formula, symmetry, measured, functional, result
NiAs-type MnSe, -, "MnSe (Fm-3m): cohesive energy = 680 kJ/mol (heats of formation); MnSe (cubic, Fm-3m): density = 5.45 g/cm³ (298 K)", r²SCAN, density 5.63 g/cm³; energy above competing phases 14 meV/atom; cohesive energy 3.80 eV/atom
triclinic Si3(NH3)NH4Br7, "P1, no. 1", -, r²SCAN+D4, density 2.60 g/cm³; energy above competing phases 91 meV/atom